substitutional Pd at a site 3.0 Å below the Mo(100) surface by BEEF-vdW on rescaled rev-vdW-DF2 geometries (remark: the same calculation in rev-vdW-DF2 missed its lab check on pure metals) => substitution energy (Pd taken from solid Pd, Mo returned to solid Mo) 1.00 eV, segregation energy (from the like site 4.6 Å deep, negative if this site is favored) 0.11 eV
Na solute atom at a CSL interface of Cu(111) and Ru(0001), interfacial solute density of one atom per 0.72 nm², 13:12 surface cells in coincidence at 16.1°, ruthenium layer strained by -2.7% and -2.7% by RPBE (remark: the same calculation in r2SCAN missed its lab check; an idealized interface, with no sites tried inside the Ru; the conductor would break within itself first) => Rice-Wang change in the work of separation per solute atom (negative if embrittling) (solute on the Cu fracture surface) -1.93 eV
Si(100)-(2×1), with one Cl on each dimer atom, etch step (*O)(*Si)(*SiCl)SiCl + Cl2(g) → (*O)(*SiCl)SiCl2 + *SiCl (Cl2 breaking the Si-Si back bond; O inserted in one of its back bonds), 1.18 nm² cell by r²SCAN+rVV10 => zero-point correction to the reaction energy (from the separated reactants to the product) 0.05 eV
tetragonal SrTiO3 (I4/mcm), W on Ti's site, charge +1, spin 1/2, about C1 symmetry, nucleus: Ti with 6 O at 1.88 to 2.02 Å, 3.92 Å from the atom with the most spin by DD-PBE0 on HSE06 geometries (remark: hardly checked against measurements for such a metal; much of the isotropic part may be the PAW potential's error; some of the distortion may be the host's own; the orbital term is left out, and may be large) => isotropic ⁴⁷Ti hyperfine coupling a 4.72 MHz
amorphous ternary oxide containing indium and gallium in a mole ratio of 1 to 1, O atom (bonded to 2 In and 1 Ga at 1.83 to 2.16 Å), quenched structure 7, no defects by r²SCAN with semicore states (remark: such values missed their lab check; a learned potential made the glass) => quadrupole coupling C_Q of ¹⁷O 6.14 MHz
RuAl (Pm-3m), La migration by the vacancy mechanism, on Al's site, paired with a vacancy of Al by optB86b-vdW on r²SCAN geometries (remark: not checked against measurements; a structure wasn't relaxed in its final electronic state; the vacancy wasn't relaxed in its final electronic state; in the lowest pair an atom of Ru has filled the Al vacancy and left its own site empty) => solute-vacancy binding energy (positive if they attract) 0.94 eV
Cu + SiCl3I product channel of the gas-phase CuI + SiCl3 reaction by PW6B95-D3(BJ)//ωB97X-D3(BJ) (remark: the same calculation in ωB97M-V missed its lab check on transition metals' reaction enthalpies) => reaction enthalpy at 298 K -31.4 kJ/mol
monolayer H-MoTe2 on a polar monolayer of α-In2Se3, 2×2 on √3×√3 cells, rotated by 30°, the polar layer strained to fit, as the polar layer's dipole switches from away from H-MoTe2 to toward it by optB86b-vdW (remark: not checked against measurements; rough, as the gap is nearly or fully closed; sensitive to the choice of valence shells) => change in energy 1.71 meV/Å²
non-crystalline In–Ga–Zn oxide with [In]:[Ga]:[Zn] = 3:2:1, O atom (neighbours Ga at 1.85 Å (which has 4 O), Ga at 1.93 Å (5 O), In at 2.17 Å (6 O)), defect-free, melt-quenched sample 7, broadened by 1 eV, energy scale aligned to the experimental peak of ZnO by r²SCAN with half a core hole (remark: not checked against measurements; a learned potential made the glass) => peak cross-section of the O K-edge absorption (1st of 3 peaks) 1.14 Mb, peak cross-section of the O K-edge absorption (2nd of 3 peaks) 1.11 Mb, peak cross-section of the O K-edge absorption (3rd of 3 peaks) 0.79 Mb
low-cristobalite SiO2(101) (single-silanol coverage: 4.9 nm⁻²), band of the O-H stretch of weakly hydrogen-bonded OH bonded to Si (the higher in wavenumber of 2 such; one mode per cell) at the reacting site after the step O-H* + BCl3 → O-BCl2* + HCl, cell area 1.6 nm² by r²SCAN+rVV10 (remark: not checked against measurements; the product may have lower forms) => infrared intensity (per cell, field normal to the surface) 1.9 km/mol
ScAl (Pm-3m), vacancy-mediated migration of sodium, on the Al sublattice, in a pair with one Al vacancy by PBEsol on r²SCAN geometries (remark: not checked against measurements; the whole cell distorts, so it may depend on the cell's size; an upper bound; activation energies built on it missed their lab check) => migration barrier (in all three dimensions) 2.70 eV, top of the highest hop in which the guest moves (above the lowest guest-vacancy pair) 1.16 eV
cleavage of the Si–O bond in Si(OH)3-OH by aqueous HF2⁻, 6 additional explicit H₂O, etchant at 1 mol L⁻¹, associative reaction path by r²SCAN-D4/SMD//B3LYP-D4 (remark: this method missed its lab check) => Gibbs energy of the reactant complex relative to the separated reactants (25 °C) 8.3 kJ/mol, Gibbs energy of the first transition state relative to the separated reactants (Si-F forms, 25 °C) 45.3 kJ/mol, Gibbs energy of the first intermediate relative to the separated reactants (adduct, 25 °C) 33.1 kJ/mol, Gibbs energy of the second intermediate relative to the separated reactants (adduct, 25 °C) 19.9 kJ/mol, Gibbs energy of the third transition state relative to the separated reactants (Si-O breaks, 25 °C) 26.0 kJ/mol, Gibbs energy of the product complex relative to the separated reactants (25 °C) -10.4 kJ/mol